DFT results

DFT-r2SCAN run on MoCo3 [I4/mmm] finished: a-axis length = 3.597 Å, unit cell dimension c = 7.093 Å
DFT-r2SCAN run on tetragonal YPt2GaSi (yttrium platinum gallium silicide) [P4/nmm, #129] finished: a-axis length = 4.169 Å, unit cell dimension c = 10.19 Å, theoretical density = 10.81 g/cm3, mean nearest-neighbour distance = 2.558 Å, shortest interatomic distance d_min = 2.320 Å